Sn on Ga's site next to a vacancy of O in InGaZnO4 in P2/m (with its cations ordered, on the O site with 2 Ga + 2 Zn neighbours at a mean 1.99 Å, net spin 0 μB at charge +3 and 1 μB at charge +2, in a metastable form at charge +3) was studied in HSE (remark: one charge is never the lowest (negative U); the pair isn't bound at some charges; such barriers missed their lab check, and real ones can be far lower), where its Marcus-theory energy barrier to electron capture, initial charge +3 equals 0.10 eV, its Eb,p (classical, CC diagram, q = +2 before capture) equals 0.03 eV and its Marcus barrier height for hole trapping at the defect with charge +2 equals 0.03 eV.